ordered K0.2Na0.8I (Immm, #71), Cs-on-K substitution, substituted fraction x = 1/5 by GGA-PBEsol → substitutional energy 0.2 eV
Rh7Ta (Fm-3m, #225), Ru-on-Rh substitution (next to 12 Rh), substituted fraction x = 1/28 by r2SCAN meta-GGA → DOS within ~0.4 eV of EF 0.950 states/eV per atom
Ag2GeTe3(110) surface (Cmc21, #36), t_film = 19.8 Å by r2SCAN meta-GGA → ionization potential (IP) 5.1 eV
GaSrSi (P-6m2, #187) by GGA-PBEsol → DOS within ~0.2 eV of EF 0.371 states/eV per atom, Fermi velocity averaged over the Fermi surface 6.228 10⁵ m/s
In3S4 (I41/amd, #141), Na-on-In substitution (6-fold site), substituted fraction x = 1/12 by MACE-MPA-0 (machine-learned potential) → substitutional energy -2.3 eV
ordered W0.5Mo0.5S1.5Se0.5 (Cm, #8), 2D form, 1 monolayer by DFT-LDA (remark: doubtful) → conduction band minimum below the vacuum level 4.5 eV
Ga4CdO7 (C2/c, #15) by GAM (remark: doubtful: it includes the strain energy of another functional's geometry) → formation enthalpy -1.6 eV per atom
AlZn3Sc4(11-20) surface (R-3m, #166), t_film = 7.0 Å by r2SCAN meta-GGA → DOS within ~0.2 eV of EF 0.840 states/eV per atom
Au4Pd2Ba (I4/mmm, #139), neutral vacant Au site, 28-atom supercell, elemental reference states by r2SCAN meta-GGA → formation energy 0.7 eV
NiMgO3(0001) surface (R-3, #148), t_film = 9.0 Å by HSE06 hybrid DFT → calculated smallest valence-to-conduction band gap at the same k-point 3.313 eV
PtCo2Fe9 (P4/mmm, #123), neutral Pt antisite on the Fe site (next to 4 Co and 10 Fe), 24-atom host supercell by r2SCAN meta-GGA → DOS within ~0.4 eV of EF 0.478 states/eV per atom, near-EF spin polarization -46.51 %, total spin magnetic moment of the cell 57.14 μB, maximum spin magnetic moment on a single atom 3.047 μB
Ta2Mo5 (I4/mmm) by EAM (force field) → average volume per atom 16 Å^3/atom
AlRu4Ta3 (R-3m, #166) by GGA-PBEsol → formation enthalpy -0.5 eV per atom
In2Sc3Mg(10-10) surface (P-3m1, #164), t_film = 4.3 Å by HSE06 hybrid DFT → calculated band gap Eg 0.0 eV
mcbirneyite (V2Cu3O8), Al-on-Cu substitution (4-fold site), substituted fraction x = 1/6 by r2SCAN+rVV10 (remark: doubtful: it includes the strain energy of another functional's geometry) → substitutional energy -5.1 eV
Be2SrN2(100) surface (I4/mcm, #140), t_film = 11.2 Å by PBEsol+D3(BJ) → ionization potential (IP) 4.8 eV